HSE03 predicts that Rh on the Ir site (RhIr) (site 1 of 3) in monoclinic intermetallic MgSc$_{6}$Ir$_{5}$ (No. 12) (site fraction 1/10) has a density of states N(E) averaged over approximately E$_{F}$ ± 0.4 eV of 0.297 states/eV per atom.
SCAN+rVV10 gives Pb on the As site (PbAs) in a sheet of SnAsTe$_{3}$ (site fraction 1/7) (remark: doubtful: the cells may differ in a second way, such as a distortion that only some of them made, so their differences needn't come from the stated change) a density of states N(E) averaged over approximately E$_{F}$ ± 0.4 eV of 0.417 states/eV per atom.
optB88-vdW gives neutral interstitial N ($\mathrm{N_{i}}$) in tetragonal intermetallic Mg$_{3}$Pt$_{12}$Ag (No. 123) (periodic cell with 32 atoms) a density of states N(E) averaged over approximately E$_{F}$ ± 0.4 eV of 0.715 states/eV per atom.
r²SCAN+rVV10 predicts that NiPtAl4 (P4/mmm) has a density of states N(E) averaged over approximately E$_{F}$ ± 0.4 eV of 0.402 states/eV per atom.
PBEsol+D3 predicts that NiAs-type AlAs has a density of states N(E) averaged over approximately E$_{F}$ ± 0.4 eV of 0.228 states/eV per atom.
LDA predicts that tetragonal intermetallic La$_{2}$AgCu$_{3}$Al$_{4}$ (No. 115) has a density of states N(E) averaged over approximately E$_{F}$ ± 0.4 eV of 0.671 states/eV per atom.
LDA predicts that a neutral Ca vacancy in CaPtPdGa2 (I-4m2) (25-atom cell) has a density of states N(E) averaged over approximately E$_{F}$ ± 0.4 eV of 0.473 states/eV per atom.
HISS gives NiB4 (R-3m) a density of states N(E) averaged over approximately E$_{F}$ ± 0.4 eV of 0.090 states/eV per atom.
optB88-vdW predicts that a neutral H interstitial in PtPbAsO6 (P312) (27-atom cell) has a density of states N(E) averaged over approximately E$_{F}$ ± 0.4 eV of 0.307 states/eV per atom.
HSE predicts that a neutral missing Ge atom (VGe) (8-fold site) in tetragonal barium magnesium germanide (BaMg$_{4}$Ge$_{3}$) (No. 123) (periodic cell with 32 atoms) has a density of states N(E) averaged over approximately E$_{F}$ ± 0.4 eV of 0.190 states/eV per atom.
HISS gives a neutral La-on-Mg antisite defect (LaMg) in tetragonal magnesium lanthanum yttrium oxide (MgLa$_{2}$YO) (No. 123) (periodic cell with 40 atoms) a density of states N(E) averaged over approximately E$_{F}$ ± 0.4 eV of 0.662 states/eV per atom.
r²SCAN predicts that orthorhombic intermetallic Mo$_{4}$RuPt$_{2}$Ni (No. 38) has a density of states N(E) averaged over approximately E$_{F}$ ± 0.4 eV of 0.907 states/eV per atom.